DFT results

compound  case  functional  remark  spin-up minus spin-down s-electron count in the atomic PAW sphere [electrons]  n<sub>p</sub>↑ − n<sub>p</sub>↓ within the atomic PAW sphere [electrons]
amorphous Ga-Zn oxide (Ga:Zn = 1:1)  O atom (neighbours Ga at 1.84 Å (which has 3 O), Ga at 1.84 Å (4 O), Ga at 1.92 Å (5 O); 3.07 Å from the defect) at an O vacancy (charge +1; the missing O was bonded to 2 Ga and 1 Zn; nearest metals Ga at 1.6 Å, Ga at 2.0 Å, Zn at 2.4 Å, Zn at 3.1 Å and Zn at 3.2 Å)  LAK on r2SCAN geometries  a learned potential made the glass; this form is never the stable one in HSE06  0.005  0.059